monoclinic CaMgHg2Zn3S7 in Cm | MACE-MPA-0 (machine-learned potential) | polycrystalline transverse sound velocity 1.948 km/s | Debye temperature (elastic) 226.5 K
CdZn3Te4 in P1, neutral Cd-on-Zn antisite (site 2 of 3), 32-atom cell, from the pure elements | PET-OMat-S (machine-learned potential) | E_form 0.03 eV
orthorhombic Sn3PbSe2Te2 in Fmm2 | r2SCAN | mixing enthalpy with respect to Pmm2 Pb2SeTe and Pmm2 Sn2SeTe 4.147 meV atom⁻¹
Sc2ZrIn in I4/mmm, (100) surface, 10.9 Å film | HSE06 | calculated electronic band gap 0.00 eV
cubic VRh7 in Fm-3m, neutral Rh monovacancy (next to 10 Rh and 2 V), 32-atom cell | WC | DOS within ~0.4 eV of EF 1.149 states/eV per atom
ThNiSi in I41md, (110) surface, 4.3 Å film | r2SCAN+rVV10 (remark: doubtful: the gap is so narrow that the bands may be crossed or inverted) | calculated Eg^dir 0.092 eV
tetragonal ordered ZnS0.8Te0.2 in I-4 | r2SCAN | volume per atom 21.1 A^3/atom
ZrNi2Si, (10-10) surface slab, about 10 Å thick (on the ordered crystal's own axes) | HSE06 | calculated electronic band gap 0.00 eV
tetragonal Sr2Mn2OSe2F2 in I4/mmm, P substitutional on Se, 1 in 8 | r2SCAN (remark: doubtful) | net spin magnetic moment per cell 0.014 μ_B | largest atomic spin magnetic moment 4.065 μ_B
hexagonal Ti3C2Si in P63/mmc, Sb substitutional on Si, 1 in 8 | r2SCAN+SOC | substitution energy 0.40 eV
rhombohedral K3Au3As2 in R-3m | PBEsol | volume per atom 26.8 A^3/atom
InAlO3 in Pnma, (100) surface, 7.9 Å film | r2SCAN | electron affinity χ 4.72 eV
cubic Li2MgIn in Fm-3m | PBEsol | volume per atom 18.2 A^3/atom
TlInSe, (100) surface slab, about 11 Å thick (on the ordered crystal's own axes), with Ag for the outermost Tl | HSE06 | ionisation energy 4.25 eV
orthorhombic Mg2Y3Au3Zn in Amm2, (010) surface, 6.5 Å film | HSE06 | DOS within ~0.2 eV of EF 0.729 states/eV per atom
hexagonal dinickel silicide (Ni2Si) in P-62m, (10-10) surface, 5.5 Å film | r2SCAN | DOS within ~0.2 eV of EF 0.649 states/eV per atom